Compound	System	Functional	Remark	Ga 1s binding energy shift in the initial-state approximation, relative to the Ga mean in the pristine film [eV]	Ga 1s binding energy shift without final-state effects, relative to the same atom in the absence of the defect [eV]
a-In-Ga-O (cation ratio In:Ga = 3:1)	Ga atom (bonded to 5 O; 3.93 Å from the defect) at an O vacancy holding one H (charge -1; as H on metal; the missing O was bonded to 3 In and 1 Ga; nearest metals In at 2.0 Å, Ga at 2.1 Å, In at 2.5 Å, In at 3.3 Å and In at 3.6 Å)	r2SCAN	not checked against measurements; a learned potential made the glass; it may ionize in a larger cell; metals trap two of the electrons, and in HSE06 such forms are almost never as stable as charge +1; includes a lasting rearrangement of the glass; without the cell's charged background, about 0.2 eV higher per unit of positive charge; with the core hole its sign may differ	0.01	0.02